Calculated properties

| Compound | System | Method | Remark | Result |
|---|---|---|---|---|
| scission of surface-bound CH3C(N)NC(CH)O into surface-bound CH3C(N)N and CHCO on Cu(111) | - | r2SCAN+rVV10//rev-vdW-DF2 | the same calculation in rev-vdW-DF2 missed its lab check | barrier height from the adsorbed reactant to the transition state 1.00 eV |
| surface decomposition of SiCl2N(CH3)2* to SiClN(CH3)2* + Cl* on the Si termination of CoSi2(111) | - | RPBE//rev-vdW-DF2 | - | barrier height from the adsorbed reactant to the transition state 0.57 eV |
| reaction Ru(C2H5)Cp(CO)2* → Ru(C2H4)Cp(CO)2* + H* on Ru(0001) precovered with 7.5 H per nm² | 1.59 nm² cell | optB88-vdW//rev-vdW-DF2 | the same calculation in rev-vdW-DF2 missed its lab check on clean surfaces' barriers | barrier height from the adsorbed reactant to the transition state 0.78 eV; ETS relative to the gas-phase reactant -1.66 eV; ΔETS relative to the clean surface (gas-phase reference for both) 0.22 eV |
| the reaction CH3* → CH2* + H* on Rh(111) precovered with 7.9 CH3 per nm² | 1.01 nm² cell | r2SCAN+rVV10//rev-vdW-DF2 | the same calculation in rev-vdW-DF2 missed its lab check on clean surfaces' barriers; the layer rearranges into a higher form than its reference, and a lower one may exist; the search may have missed a lower arrangement of the layer; the slab's lower magnetic state isn't used | barrier height from the adsorbed reactant to the transition state 0.43 eV; ETS − E(separately adsorbed products) 0.30 eV; ΔETS relative to the clean surface (gas-phase reference for both) 1.09 eV |
| the reaction SiClF3* → SiClF2* + F* on Si-terminated TaSi2(10-12) | - | RPBE//rev-vdW-DF2 | the saddle is mainly another motion than the bond's breaking; the reactant is unbound in this method, so this means little | barrier height from the adsorbed reactant to the transition state 1.01 eV |
| the reaction MoCl5* → MoCl4* + Cl* on Mo(110) precovered with 6.2 O per nm² | 1.12 nm² cell | r2SCAN+rVV10//rev-vdW-DF2 | the same calculation in rev-vdW-DF2 missed its lab check on clean surfaces' barriers; the layer rearranges into a higher form than its reference, and a lower one may exist; it may split as it lands; the saddle has no imaginary mode on a rigid slab | barrier height from the adsorbed reactant to the transition state 0.06 eV |
| the reaction C2H6* → 2 CH3* on Al/Ni-terminated NiAl(110) | - | optB88-vdW//rev-vdW-DF2 | the same calculation in rev-vdW-DF2 missed its lab check; the surface itself rearranges | barrier height from the adsorbed reactant to the transition state 2.87 eV; ETS relative to the gas-phase reactant 2.62 eV |
| surface decomposition of MoOCl2* to MoCl2* + O* on the Si termination of Mo5Si3(110) | - | RPBE//rev-vdW-DF2 | - | barrier height from the adsorbed reactant to the transition state 0.83 eV |
| Ni(CH2CHCH2)* → Ni* + CH2CHCH2* step on silicon-terminated NiSi2(111) | - | RPBE//rev-vdW-DF2 | the saddle is mainly another motion than the bond's breaking | barrier height from the adsorbed reactant to the transition state 0.82 eV |
| the reaction Mo(OH)Cl4* → MoCl4* + OH* on Si-terminated hexagonal MoSi2(10-11) | - | RPBE//rev-vdW-DF2 | the surface itself rearranges | barrier height from the adsorbed reactant to the transition state 0.63 eV |
| *WF4 → *WF3 + *F over W(110) | - | RPBE//rev-vdW-DF2 | - | barrier height from the adsorbed reactant to the transition state 0.73 eV; ETS relative to the gas-phase reactant -2.48 eV |
| the reaction Ir(EtCp)(chd)* → Ir(EtCp)* + chd* on Ir(211) precovered with 1.6 (EtCp) per nm² | 1.82 nm² cell, chd: 1,3-cyclohexadiene | r2SCAN+rVV10//rev-vdW-DF2 | the same calculation in rev-vdW-DF2 missed its lab check on clean surfaces' barriers | barrier height from the adsorbed reactant to the transition state 0.72 eV; ETS relative to the gas-phase reactant -2.90 eV |
| the reaction Al(N(CH3)2)* → Al* + N(CH3)2* on Al-terminated Al3Ti(110) | - | r2SCAN+rVV10//rev-vdW-DF2 | the same calculation in rev-vdW-DF2 missed its lab check | barrier height from the adsorbed reactant to the transition state 0.79 eV |
| SiHF2* → SiF2* + H* on the Si-terminated C54-TiSi2(111) surface | - | optB88-vdW//rev-vdW-DF2 | the same calculation in rev-vdW-DF2 missed its lab check | barrier height from the adsorbed reactant to the transition state 0.28 eV |
| *CH2CO → *CHCO + *H over Pt(111) | - | rev-vdW-DF2 | this method missed its lab check | barrier height from the adsorbed reactant to the transition state 0.71 eV; ETS relative to the gas-phase reactant -1.14 eV |
| *CH2CN → *CHCN + *H over Ni(111) | - | RPBE//rev-vdW-DF2 | - | barrier height from the adsorbed reactant to the transition state 0.96 eV |
| dissociation of adsorbed Al(C2H5)(acac) into adsorbed Al(C2H5) and adsorbed acac on Al/Co-terminated CoAl(110) | acac: acetylacetonate | rev-vdW-DF2 | this method missed its lab check; the program warned about an electronic state; the saddle has no imaginary mode on a rigid slab; DFT didn't follow the whole path | barrier height from the adsorbed reactant to the transition state 0.79 eV |
| surface reaction CH3CH(C)CH3* → CH3C(C)CH3* + H* on the Al-terminated γ-TiAl(110) surface | - | rev-vdW-DF2 | this method missed its lab check | barrier height from the adsorbed reactant to the transition state 0.87 eV |
| the reaction Al(C2H5)I* → Al(C2H5)* + I* on Al-terminated θ-CuAl2(001) | - | r2SCAN+rVV10//rev-vdW-DF2 | the same calculation in rev-vdW-DF2 missed its lab check; the saddle has no imaginary mode on a rigid slab | barrier height from the adsorbed reactant to the transition state 0.43 eV |
| H transfer from adsorbed cyclo[CH2CH2CH2CH2CH2CH2CH2CH2] to the Si-terminated PtSi(011) surface (indexed with b < a < c) to form adsorbed cyclo[CH2CH2CH2CH2CH2CH2CH2CH] | - | optB88-vdW//rev-vdW-DF2 | the same calculation in rev-vdW-DF2 missed its lab check | barrier height from the adsorbed reactant to the transition state 1.33 eV; ETS relative to the gas-phase reactant 0.59 eV |
| the reaction CH3CH(CH2)NCHCNC(CH2)CH3* → CH3C(CH2)NCCHN* + CH3CHCH2* on Ni-terminated δ-Ni2Si(100) (axes b < a < c) | - | rev-vdW-DF2 | this method missed its lab check | barrier height from the adsorbed reactant to the transition state 1.19 eV |
| dissociation of adsorbed Mo(NH)Br2 into adsorbed MoNBr2 and H on Mo/N-terminated β-Mo2N(001) | - | RPBE//rev-vdW-DF2 | a lower path, on which other bonds change too, may exist | barrier height from the adsorbed reactant to the transition state 1.28 eV |
| reaction W((CH3)3CN)2(N(CH3)2)2* → W((CH3)3CN)(N(CH3)2)2* + (CH3)3CN* on Si-terminated tetragonal WSi2(112) | - | r2SCAN+rVV10//rev-vdW-DF2 | the same calculation in rev-vdW-DF2 missed its lab check | barrier height from the adsorbed reactant to the transition state 1.69 eV; ETS relative to the gas-phase reactant -1.53 eV |